Calculated properties

Task: estimate the r²SCAN with semicore states result for an In atom (bonded to 6 O at 2.11 to 2.46 Å) in amorphous indium gallium oxide with an atomic In:Ga ratio of 2:1 (defect-free, quenched sample 4) (remark: such values missed their lab check, which had only other elements; a learned potential made the glass).
Answer: ¹¹⁵In nuclear quadrupole coupling constant (C_Q) 272 MHz

Task: estimate the LAK on r²SCAN geometries result for a Zn atom (bonded to 4 O; 3.86 Å from the defect) at an O vacancy (charge 0; the missing O was bonded to 2 In, 1 Ga and 1 Zn; nearest metals In at 2.3 Å, In at 2.4 Å, Zn at 2.5 Å, Ga at 3.0 Å and Zn at 3.2 Å) in amorphous oxide with a metal composition of In:Ga:Zn = 2:1:3 (remark: such values missed their lab check; a learned potential made the glass).
Answer: QCC C_Q for Zn-67 -24.9 MHz